Simulation summary

underdense amorphous InGaZnO4 of density 5.24 g/cm³, O atom (bonded to 3 In; 3.81 Å from the defect) at an O vacancy holding one H (charge +1; as H on metal; the missing O was bonded to 1 In, 1 Ga and 1 Zn; nearest metals Zn at 1.9 Å, In at 2.2 Å, Zn at 2.7 Å, Ga at 2.9 Å and In at 3.2 Å) by DFT (r2SCAN) (remark: not checked against measurements; a learned potential made the glass; without the cell's charged background, about 0.2 eV higher per unit of positive charge; with the core hole its sign may differ) -> initial-state O 1s core-level binding energy shift relative to the O average in the defect-free film -0.69 eV, change in the atom's initial-state O 1s binding energy on introducing the defect 0.05 eV
In-Ga-Zn oxide (amorphous, 3:1:2 metal atomic ratio), O atom (bonded to 2 In and 2 Zn; 3.35 Å from the defect) at interstitial H (charge +1; as a hydroxyl; nearest metals Zn at 2.3 Å, Ga at 2.4 Å, Zn at 2.7 Å, In at 2.8 Å and Ga at 2.9 Å) by DFT (r2SCAN) (remark: not checked against measurements; a learned potential made the glass; without the cell's charged background, about 0.2 eV higher per unit of positive charge; with the core hole its sign may differ) -> initial-state O 1s core-level binding energy shift relative to the O average in the defect-free film 0.24 eV, change in the atom's initial-state O 1s binding energy on introducing the defect 0.37 eV
amorphous In-Ga-Zn oxide (In:Ga:Zn = 4:2:3), O atom (bonded to 4 Zn; 3.37 Å from the defect) at an O vacancy holding one H (charge -1; as H on metal; the missing O was bonded to 1 In, 1 Ga and 1 Zn; nearest metals Zn at 1.8 Å, In at 1.8 Å, In at 2.8 Å, In at 2.9 Å and Ga at 3.1 Å) by DFT (r2SCAN) (remark: not checked against measurements; a learned potential made the glass; metals trap two of the electrons, and in HSE06 such forms are almost never as stable as charge +1; without the cell's charged background, about 0.2 eV higher per unit of positive charge; with the core hole its sign may differ) -> initial-state O 1s core-level binding energy shift relative to the O average in the defect-free film -0.28 eV, change in the atom's initial-state O 1s binding energy on introducing the defect 0.10 eV
amorphous indium-zinc oxide (1:3 In:Zn), O atom (bonded to 3 In; to 4 In without the defect; 2.78 Å from the defect) at an O vacancy holding one H (charge +1; as H on metal; the missing O was bonded to 2 In and 2 Zn; nearest metals Zn at 1.8 Å, Zn at 2.3 Å, In at 2.5 Å, In at 2.6 Å and Zn at 2.8 Å) by DFT (r2SCAN) (remark: not checked against measurements; a learned potential made the glass; without the cell's charged background, about 0.2 eV higher per unit of positive charge; with the core hole its sign may differ) -> initial-state O 1s core-level binding energy shift relative to the O average in the defect-free film 0.21 eV, change in the atom's initial-state O 1s binding energy on introducing the defect 0.19 eV